HSE run on Li2Cd2PBi (R3m) finished: density of states within about 0.2 eV of the Fermi level = 0.017 states/eV per atom
SevenNet-l3i5 (machine-learned potential) run on ZrV2C2 (Immm), on the lattice of TiV2C2 (remark: without LO-TO splitting) finished: highest zone-center phonon = 734 cm-1
GGA-PBEsol run on tetragonal B2AlP2As (I-4m2, #119) (remark: without LO-TO splitting) finished: highest zone-center phonon = 694 cm-1
PET-OMAD-S (machine-learned potential) run on Au2CdSiSe4 (I-42m) (remark: without LO-TO splitting) finished: highest zone-center phonon = 376 cm-1